Within ωB97M-V/SMD//B3LYP-D4, the intermediate minimum along the reaction coordinate for Cd–Se scission by HF in the water-solvated CdSe model cluster Cd(OH)(H<sub>2</sub>O)<sub>2</sub>-SeH (3 further explicit waters, etchant at 1 mol/L, a path on which the metal first binds the new group; at this point: with the bond whole and a new group other than water on the metal) is found to have a Wiberg bond order (WBO) of the cadmium–selenium bond to the leaving group of 0.47, an IAO partial charge of the central Cd of 1.46 e, a partial charge on the leaving selenium from intrinsic atomic orbital analysis of -0.74 e and a WBI(Cd–F, new bond) of 0.11.